Simulation summary

a Si dangling bond (backed by one Ge, one O and one Si) with Sb in place of the Si near the interface of SiO2 on Si0.5Ge0.5(001) strained to Si, 0.7 Å into the Si0.5Ge0.5 from interface 2 | HISS (remark: one site in one model; one charge is only metastable; the same calculation in HSE06 missed its lab check) | E(0/-1) − EV, with EV of Si0.5Ge0.5: 2.15 eV | E(0/-2) − EV, with EV of Si0.5Ge0.5: 1.90 eV | E(-1/-2) − EV, with EV of Si0.5Ge0.5: 1.66 eV